DFT results

SiGa (No. 119); revTPSS; calculated band gap Eg: 0.00 eV
PbCd2SeTe2 (P3m1); LC-ωPBE; calculated band gap Eg: 5.05 eV
Co₅Al₄Si (No. 123); HISS; calculated band gap Eg: 0.00 eV
TeSeO4 (Ima2), -4.5% biaxial strain in the (100) plane; DFT-PBEsol; calculated band gap Eg: 2.41 eV
SnO (No. 186); DD-r2SCANH; calculated band gap Eg: 1.99 eV; vs observed: SnO (P4/nmm): band gap = 0.7 eV (indirect, optical absorption)
Hf₂RhCu₃Al₂ (No. 156); optB88-vdW; calculated band gap Eg: 0.00 eV
La₂CrAlO₆ (No. 123); M05-2X (remark: not the ground state); calculated band gap Eg: 7.58 eV
CuPtNi2Al2 (Amm2); HISS; calculated band gap Eg: 0.00 eV
ordered PdGe₀.₅Si₀.₅ (No. 4), fixed Ni₂GeSi cell; vdW-DF (remark: doubtful: it relaxed to a cell whose proportions differ from the given one's by over 8%); calculated band gap Eg: 0.00 eV
Zn2MoO4 (C2/c); DFT-HSE06; calculated band gap Eg: 1.12 eV
Na3LiAl4C4 (P-6m2); HSE03; calculated band gap Eg: 0.18 eV
ordered Ta₀.₇₅Nb₀.₂₅ (No. 63); PBEsol+DMFT; calculated band gap Eg: 0.00 eV